First-principles data

| Compound | Symmetry | Case | Theory | Result |
|---|---|---|---|---|
| MgNb$_4$VO$_{12}$ | P1 | - | r2SCAN+U shifted to the HSE06 gap | refractive index at 589 nm at 15° to the c axis 2.52; 589 nm refractive index along an indicatrix axis inclined at 23° to a 2.53; refractive index for 589 nm light polarised at an angle of 20° to the b-axis 2.66 |
| BaHfSe2S | P4/mmm | - | r2SCAN+rVV10 | effective mass of electrons 0.24 m_0 |
| Ti4Mn3Ga | Pmmm | - | r²SCAN | mean ε2 over 800–2500 nm (interband only, no Drude term) 40 |
| La2MnRhSi4 | Amm2 | - | r²SCAN | elastic tensor component C$_{44}$ 83.9 GPa; elastic tensor component C$_{55}$ 72.9 GPa; elastic tensor component C$_{66}$ 67.2 GPa |
| HoAuAl | Pnma | - | r²SCAN | Im ε$_{inter}$ at ħω = 3 eV 8.9; Im ε$_{inter}$ at ħω = 5 eV 8.5 |
| La$_4$RuAg | C2/c | - | r²SCAN | resistivity × MFP, worst axis 32.9 ×10⁻¹⁶ Ω m² |
| NaNb$_2$O$_4$(AsO$_4$) | P2$_1$/c | - | r²SCAN | formation enthalpy -2.40 eV per atom |
| ordered In$_{0.5}$Ga$_{4.5}$Sn | P4/mmm | - | r²SCAN | calculated band gap with SOC 0.00 eV |
| Cs$_2$LiAlCl$_6$ | P$\bar{3}$m1 | - | HSE | calculated band gap 6.24 eV |
| Rb$_6$H$_5$I | C2/m | - | r2SCAN+rVV10 | d$_{NN}$(Rb–H) 2.81 Å; d$_{NN}$(Rb–I) 3.45 Å |
| AlTi$_2$V$_2$S$_8$ | Imm2 | - | r²SCAN | band-gap shift per unit pressure -21.1 meV/GPa; calculated derivative of the band gap with respect to ln V 1.50 eV; calculated volume deformation potential of the minimum direct band gap 1.50 eV; slope of ln(magnetic moment) vs. ln(volume) 0.21; incompressibility K 70.9 GPa |
| Zr4Ir3Pd | Pm | - | r²SCAN | plasma energy ħω_p 3.17 eV; root-mean-square Fermi velocity 3.07 ×10⁵ m/s; ρ$_{0λ}$ product 16.5 ×10⁻¹⁶ Ω m²; smallest principal plasma frequency 2.75 eV; highest plasma frequency ω$_p$ in any direction 3.54 eV; resistivity scaling figure of merit ρλ for the best axis 13.4 ×10⁻¹⁶ Ω m² |
| OsOF3 | Cmcm | - | HSE | calculated band gap 2.31 eV |
| CaTaNbIr$_2$ | I$\bar{4}$m2 | - | r²SCAN | elastic tensor component C$_{11}$ 251 GPa; elastic tensor component C$_{12}$ 128 GPa; elastic tensor component C$_{13}$ 117 GPa; elastic tensor component C$_{33}$ 221 GPa; elastic tensor component C$_{44}$ 48.1 GPa; elastic tensor component C$_{66}$ 70.4 GPa |
| C$_{12}$H$_{10}$MnN$_4$O$_{10}$ | C2/c | - | r2SCAN+rVV10 | mean-field ordering temperature 1.7 K; asymptotic Curie temperature -1.7 K; width of the magnon spectrum 0.18 meV; spin-wave velocity v$_{sw}$ (maximum) 0.18 km/s |
| La$_4$RuBi$_2$ | I4/mmm | Mössbauer hyperfine parameters of 99Ru | r2SCAN+rVV10 | Ru isomer shift δ (vs. Ru metal) 0.08 mm/s; eQV_zz(Ru) -1.18 mm/s; principal EFG component V$_{zz}$ at the Ru site -15.2 ×10²¹ V/m²; quadrupole asymmetry parameter for ruthenium 0.00 |